DFT results

## InAs(100)/Bi<sub>2</sub>OS<sub>2</sub>(001) interface
r2SCAN+rVV10 results
work of separation W<sub>sep</sub>: 0.404 J/m^2
minimum distance across the interface d<sub>min</sub>: 2.79 Å
interface dipole barrier: 0.337 eV

## Ag<sub>2</sub>SO<sub>4</sub>(011)/cubic GaN(110) interface
r2SCAN+rVV10 results
work of separation W<sub>sep</sub>: 1.59 J/m^2
minimum distance across the interface d<sub>min</sub>: 2.01 Å
interface dipole barrier: -0.824 eV

## LaRh(010)/Cu(100) interface, lattice match 3
r2SCAN+rVV10 results
work of separation W<sub>sep</sub>: 2.18 J/m^2
minimum distance across the interface d<sub>min</sub>: 2.63 Å
ΔΦ (LaRh relative to Cu): -1.72 eV

## ThOS(001)/SrTiO<sub>3</sub>(100) interface, lattice match 2
r2SCAN+rVV10 results
work of separation W<sub>sep</sub>: 0.749 J/m^2
minimum distance across the interface d<sub>min</sub>: 2.09 Å
interface dipole barrier: 0.571 eV

## CaFI/GaS vdW heterojunction
r2SCAN+rVV10 with HSE06 band edges results
barrier height for electrons going from GaS to CaFI: 1.74 eV

## ZnSiN<sub>2</sub>(100) deposited on ZnO(10-10)
r2SCAN+rVV10 with HSE06 band edges results
barrier height for holes going from ZnSiN<sub>2</sub> to ZnO: 0.589 eV
barrier height for electrons going from ZnO to ZnSiN<sub>2</sub>: 2.95 eV

## Cmcm ZrTe5(021) on F-43m Li2AgSb(110)
r2SCAN+rVV10 with HSE06 band edges results
remark: this method failed a lab check: a barrier's change between two metals on one substrate
barrier height Φ<sub>Bn</sub>: 1.01 eV
barrier height Φ<sub>Bp</sub>: -0.350 eV

## CdS(0001)/Sn interface
r2SCAN with HSE06 band edges results
remark: this method failed a lab check: a barrier's change between two contacts on one III–V crystal; this method failed a lab check: a barrier's change between two nitrides or other such compounds on Si or Ge
barrier height Φ<sub>Bn</sub>: 0.160 eV
barrier height Φ<sub>Bp</sub>: 2.00 eV

## Pd(111)/YPO<sub>4</sub>(100) interface
r2SCAN+rVV10 results
separation between the metal and substrate slabs: 2.11 Å

## Ba<sub>2</sub>CuO<sub>2</sub>Se in P4/mmm
r2SCAN results
calculated density: 6.18 g/cc
energy above the lowest-energy combination of other phases: 18 meV atom⁻¹
cohesive energy E<sub>c</sub>: 4.72 eV atom⁻¹

## Ge/GaAs<sub>1−x</sub>P<sub>x</sub> (x = 0.625) interface, strained to Ge (110)
HSE06 with spin–orbit coupling results
remark: this method failed a lab check: barrier for electrons
barrier height for electrons going from Ge to GaAs<sub>0.375</sub>P<sub>0.625</sub>: 0.220 eV

## NaInS<sub>2</sub>(10-14) deposited on CuInSe<sub>2</sub>(110)
r2SCAN+rVV10 with HSE06 band edges results
barrier height for holes going from NaInS<sub>2</sub> to CuInSe<sub>2</sub>: -1.67 eV
barrier height for electrons going from CuInSe<sub>2</sub> to NaInS<sub>2</sub>: 0.394 eV